Simulation summary

| Formula | Symmetry | Case | Theory | Remark | Result |
|---|---|---|---|---|---|
| RbBaScSi3O9 | P21/c | F on O's site, site 4e at 0.1 0.71 0.0 | DFT-HSE06 | - | (+/−) CTL above the VBM 5.16 eV; (+/−) CTL below the CBM 1.34 eV |
| Ga₄SiO₈ | C2/m | vacancy on the O sublattice, 4i position, fractional coordinates 0.35, 0, 0.54 | DD-RSH-CAM | further charges may be stable | (2+/0) CTL above the VBM 4.13 eV; (2+/0) CTL below the CBM 2.20 eV |